[DFT-LDA] B31 nickel monosilicide, (001) face, 10.9-Å-thick slab: surface energy = 2.21 J/m2
[GGA-PBEsol] Li3N-type trisodium nitride, (11-20) face, 4.4-Å-thick slab: surface energy = 0.16 J/m2
[revPBE] FeRh2Sb (I4/mmm), (100) surface, 8.1 Å film (remark: doubtful: it includes the strain energy of another functional's geometry): surface energy = 1.26 J/m2
[GGA-PBEsol] In4AlN5 (C2/m), (110) surface, 9.1 Å film: surface energy = 1.87 J/m2
[GGA-PBE] Ni2GeSi (P21/m), (001) surface, 17.3 Å film: surface energy = 1.34 J/m2
[DFT-LDA] rhombohedral Bi (R-3m), (11-20) surface, 6.8 Å film: surface energy = 0.58 J/m2; vs experiment: Bi (phase not stated): mean surface energy = 0.501 J/m² (509 to 518 K)
[GGA-PBE] CoNiSi2 (Pmc21), (010) surface, 17.2 Å film (remark: doubtful: it includes the strain energy of another functional's geometry): surface energy = 3.10 J/m2
[GGA-PBE] zirconium sulfocarbide MAX phase (P63/mmc), (11-20) face, 8.6-Å-thick slab: surface energy = 2.19 J/m2
[DFT-LDA] SnO2 (P3221), (0001) surface, 10.6 Å film: surface energy = 0.94 J/m2
[SevenNet-0 (machine-learned potential)] trigonal TaNb2Ru9 (P-3m1), (0001) face, 20.0-Å-thick slab: surface energy = 2.08 J/m2
[PBEsol+D3] LaAlO3 (I4/mcm), (100) surface, 10.8 Å film (remark: doubtful: it includes the strain energy of another functional's geometry): surface energy = 1.94 J/m2
[MACE-MPA-0 (machine-learned potential)] orthorhombic MgMn2Ir (Ama2), (100) face, 9.0-Å-thick slab (remark: not the ground state): surface energy = 1.27 J/m2
[EAM (force field)] TaCu (R-3m), (10-10) surface, 6.4 Å film: surface energy = 1.74 J/m2
[revPBE] orthorhombic CdIn (Cmmm), (010) face, 11.8-Å-thick slab (remark: doubtful: it includes the strain energy of another functional's geometry): surface energy = 0.29 J/m2
[PET-OMat-S (machine-learned potential)] Ga4PAs2Sb (Cm), (010) surface, 6.2 Å film: surface energy = 0.54 J/m2
[r²SCAN+SOC] NaCl-type thallium monobromide, (001) face, 10.2-Å-thick slab (remark: doubtful: it includes the strain energy of another functional's geometry): surface energy = 0.11 J/m2